{"formula": "HgSrSbH", "sg": "No. 164", "case": "element: Sr", "xc": "PBEsol, harmonic", "1D u_rms (Sr, 298 K, PBEsol) [Å]": 0.138}
{"formula": "CaZn2Al2", "sg": "I4/mmm", "xc": "r2SCAN+rVV10", "Vzz(Ca) [10²¹ V/m²]": 1.23, "field-gradient asymmetry (Vxx − Vyy)/Vzz at the Ca nucleus": 0.00, "highest ⁴³Ca NQR frequency [MHz]": 0.26, "CQ(⁴³Ca) [MHz]": 1.22}